Calculated properties

Within HSE06 hybrid DFT, V substituting for Cu in 2H-ScCuO2 (space group P63/mmc) (5.56% V) is found to have a calculated occupied-unoccupied gap of 1.590 eV, a total magnetic moment per cell of 2 μB and a maximum local spin moment of 1.500 μB.
An As atom occupying a Te lattice site (site 5 of 7) in HgCd5MgTe7 (space group P1) (substitution level 1/14) was studied in MS-PBEl (remark: doubtful: it includes the strain energy of another functional's geometry), where its ΔE_sub equals 1.55 eV.
Neutral O in an interstitial position in PdPbCs2Cl6 (space group Fm-3m) (40 atoms/cell) was studied in r2SCAN meta-GGA, where its max. displacement of host atoms equals 0.565 Å.
Within PET-OMat-S (machine-learned potential), neutral antisite Ru on the Se sublattice in RuSe2 (space group Pa-3) (24-atom supercell, Se-rich conditions) is found to have a formation energy of 4.26 eV.
Neutral antisite vanadium on the Ti sublattice (site 2 of 4) in VTi4ZrN6 (space group P1) (36-atom supercell, elemental reference states) was studied in mBEEF (remark: doubtful: it includes the strain energy of another functional's geometry), where its formation energy equals 1.54 eV.
A Li atom occupying a Pd lattice site (next to 6 Co and 6 Pd) in Pd3Co3Fe2 (space group P3m1) (8.33% Li doping) was studied in DFT (PBEsol), where its unit-cell parameter a equals 2.630 Å, its c lattice constant equals 16.50 Å, its average distance from the dopant site to its 12 nearest neighbors equals 2.620 Å and its volume change per atom equals -0.808 %.
Within DFT (PBEsol), AgYSrSTe2 (space group Cmcm) is found to have an average volume per atom of 26.6 Å^3/atom.
Within HSE06 hybrid DFT, a neutral N interstitial in ordered Sc0.125In0.75Ga0.125N (space group Pm) (32 atoms/cell) is found to have a max. displacement of host atoms of 0.641 Å.
ordered Sn0.4Ge0.6Se0.2Te0.8 (space group R3m) was studied in DFT (PBEsol), where its conduction-band effective mass equals 0.22 m0.
Within MS0, a two-dimensional crystal of GaCl (space group C2/m) (layer count 4) is found to have a calculated Eg (direct) of 1.057 eV.
Within r2SCAN+rVV10, a (0001)-oriented surface of Rh3V (space group P63/mmc) (6.4 Å thick layer) is found to have a calculated band gap of 0.00 eV.
Within HSE06 hybrid DFT, a (11-20)-oriented surface of ordered Sc0.4In0.6N (space group R3m) (5.2 Å thick layer) is found to have an IP of 4.95 eV.
NiPt2Ge4 (space group R-3m) was studied in MACE-MPA-0 (machine-learned potential), where its lowest zone-centre optic mode frequency (negative when imaginary) equals 50.12 cm⁻¹.
Within HSE06+D3(BJ), GaAlMg2S5 (space group C2/m) is found to have a calculated band gap of 2.59 eV.
A neutral Ga vacancy defect (site 1 of 3) in AlGa5P2Sb4 (space group P1) (24 atoms/cell) was studied in MVS, where its calculated max. energy gap near EF equals 1.026 eV and its calculated occupied-unoccupied gap equals 0.000 eV.
A neutral S vacancy defect (site 6 of 8) in ordered ZrW0.5Mo0.5S4 (space group Pm) (24 atoms/cell) was studied in GFN1-xTB (tight binding) (remark: doubtful: it relaxed to a cell whose proportions differ from the given one's by over 8%), where its density of electronic states g(E) within roughly 0.4 eV on either side of the Fermi level equals 0.637 states/eV per atom.
Ta2VCr (space group P4/mmm) was studied in MACE-MPA-0 (machine-learned potential), where its average volume per atom equals 15.4 Å^3/atom.
Within DFT (PBEsol), a neutral Ga vacancy defect (site 2 of 3) in ordered In0.375Ga0.625P (space group Amm2) (32-atom supercell, elemental reference states) is found to have a formation energy of 4.09 eV.
TaMgCaN3 (space group P21/m) was studied in r2SCAN-L, where its conduction-band effective mass equals 0.53 m0.
Al3Zn2NiY3 (space group P-62m) was studied in SevenNet-0 (machine-learned potential), where its ΔEf equals -0.55 eV atom⁻¹.
Within HSE06 hybrid DFT, PbPd3Mg2 (space group C2/m) is found to have a density of electronic states g(E) within roughly 0.4 eV on either side of the Fermi level of 0.299 states/eV per atom.
Within HSE06 hybrid DFT, a (100) thin film of Bi3Pd2Sr2 (thickness ≈ 11 Å, indices referred to the ordered cell, As substituted for the outermost Bi) is found to have a vacuum work function of 2.99 eV.
Within DFT (PBEsol), SnAg2RaSe4 (space group I222) is found to have a bulk modulus B0 of 32 GPa.
Neutral antisite Mg on the Al sublattice in ordered MgGa0.5Al1.5O4 (space group R3m) (56-atom supercell, elemental reference states) was studied in SevenNet-l3i5 (machine-learned potential), where its formation energy equals 2.80 eV.
Pt5SSe4Te5 (space group P3m1) was studied in MGGAC, where its density of electronic states g(E) within roughly 0.4 eV on either side of the Fermi level equals 0.321 states/eV per atom.
The (110) surface of AuGeP2 (space group I-42d) (9.8 Å film) was studied in r2SCAN+SOC, where its calculated band gap equals 0.00 eV.
A neutral Hf-on-Cu antisite in HfCu4Al (space group F-43m) (48-atom cell, from the pure elements) was studied in r2SCAN+SOC (remark: doubtful: it includes the strain energy of another functional's geometry), where its formation energy equals 1.82 eV.
Within rev-vdW-DF2, a (110)-oriented surface of RuMo2Ti2 (space group I4/mmm) (8.7 Å thick layer) (remark: doubtful: it includes the strain energy of another functional's geometry) is found to have a surface formation energy of 2.79 J/m2.
The (001) surface of FeAlGe (space group P4/nmm) (5.5 Å film) was studied in PET-OMat-S (machine-learned potential), where its surface formation energy equals 1.15 J/m2.
A neutral Lu vacancy defect in LuYO3 (space group R3c) (30-atom supercell, elemental reference states) was studied in r2SCAN meta-GGA, where its formation energy equals 14.07 eV.
Within HISS, Cu2PtC6N8H6 (space group P-3m1) is found to have a calculated max. energy gap near EF of 4.538 eV and a calculated occupied-unoccupied gap of 4.538 eV.
A neutral F vacancy defect in TeP2O6F2 (space group P-3) (33-atom supercell, elemental reference states) was studied in MS-B86bl (remark: doubtful: it includes the strain energy of another functional's geometry), where its formation energy equals 4.57 eV.